Calculated properties

## Mg3Zn3S2TeSe3 in Cm
r²SCAN results
cell volume per atom: 24.3 Å3/atom

## Pd2B in Pnnm, no. 58, biaxially strained by -3.6% in the (100) plane, cell otherwise fixed
r²SCAN results
minimum optical phonon frequency ω_min at the Γ point (imaginary modes negative): 118.3 cm-1